DFT results

monoclinic BaSiP2 (C2/c) by r2SCAN+rVV10 -> highest phonon frequency 512 cm-1, highest longitudinal phonon frequency at gamma 512 cm-1, mean phonon frequency 237 cm-1, Debye temperature of the mean phonon frequency 455 K, widest phonon gap 49 cm-1, zero point energy 44.1 meV/atom
monoclinic ZnNiAlO4 (C2/c) by r2SCAN+U -> highest phonon frequency 730 cm-1, highest longitudinal phonon frequency at gamma 727 cm-1, mean phonon frequency 417 cm-1, Debye temperature of the mean phonon frequency 800 K, widest phonon gap 0 cm-1, zero point energy 77.6 meV/atom
HgCdTe2 (Pmn21) by r2SCAN+rVV10 -> highest phonon frequency 157 cm-1, highest longitudinal phonon frequency at gamma 157 cm-1, mean phonon frequency 92 cm-1, Debye temperature of the mean phonon frequency 176 K, widest phonon gap 9 cm-1, zero point energy 17.1 meV/atom
BaAl2Cl8 (P2/c) by r2SCAN+rVV10 -> highest phonon frequency 537 cm-1, highest longitudinal phonon frequency at gamma 537 cm-1, mean phonon frequency 194 cm-1, Debye temperature of the mean phonon frequency 373 K, widest phonon gap 132 cm-1, zero point energy 36.2 meV/atom